r2SCAN run on Zr2Ir6B (110) (Fm-3m) finished: WF = 4.50 eV
PBEsol run on NiAs-type titanium monosulfide (10-12) finished: γ_surf = 1.42 J m-2
HSE06 run on Ba8Ti3Nb4O24 (P-3m1), carriers: electrons (remark: or more) finished: largest principal electron effective mass (HSE06) = 50 mₑ
HSE06 run on aluminum vanadate (AlVO4) (P-1) finished: calculated minimum direct band gap = 4.76 eV
r2SCAN run on Ti3VAl2N2 (P3m1), neutral vacant nitrogen site (Va_N), N-rich conditions finished: formation energy = 4.17 eV
r2SCAN run on Tl2CuNbS4 (C2/c) finished: ρ_calc = 5.46 g/cm3, energy relative to the most stable decomposition products = 3 meV atom⁻¹, cohesive energy Ec = 4.05 eV/atom
HSE06 run on CsDyW2O8 (Pccm) (remark: 4f levels left out) finished: calculated minimum direct band gap = 5.74 eV, calculated band gap including spin-orbit coupling = 5.69 eV
r2SCAN run on Cs3ScSe3 (C2/m) finished: shear modulus = 5 GPa, Young's modulus of elasticity = 14 GPa